First-principles data

YIr2Zn intermetallic [R3m, #160] by HSE06 → mean density of states in a window of roughly ±0.2 eV centred on EF 0.381 states/eV per atom, mean Fermi velocity ⟨vF⟩ 5.733 10⁵ m/s
Zn3InAlSeS5 [R3] by PBEsol → transverse wave speed cT in a polycrystalline solid 2.504 km/s, Debye temperature derived from elastic moduli 298.6 K
Pb2Si (lead silicide) [I-4m2, #119] by HSE06 → calculated E_gap 0.00 eV
BeCd2Zn2Te5 (beryllium cadmium zinc telluride) [R3m, #160], in the BeHg2Zn2Te5 lattice by r²SCAN+SOC → calculated smallest direct gap 1.138 eV